Calculated properties

GFN1-xTB (tight binding) run on V3C2N (Immm, orthorhombic) (remark: without LO-TO splitting) finished: highest optical phonon frequency at Γ = 512 cm-1
PET-MAD-S 1.6 (machine-learned potential) run on AlGaInN3 (Cmc21, orthorhombic) (remark: without LO-TO splitting) finished: highest optical phonon frequency at Γ = 741 cm-1
MACE-MPA-0 (machine-learned potential) run on AlPt2La2 (Immm, orthorhombic) (remark: without LO-TO splitting) finished: highest optical phonon frequency at Γ = 269 cm-1
PET-MAD-S 1.6 (machine-learned potential) run on MgNa2I4 (I4/mmm, tetragonal) (remark: without LO-TO splitting) finished: highest optical phonon frequency at Γ = 216 cm-1